Calculated properties

Measurements on AgCl (Fm-3m) find an electron affinity of 3 eV. the AgCl(11-20) surface (R3m) (thickness t = 10.4 Å) was studied in HSE06, where its E_vac − E_CBM equals 4.47 eV.
Hg substituting for Au in Pd3Au2In3 (P63/mcm) (1 in 8) was studied in PBEsol, where its substitutional energy equals 0.14 eV.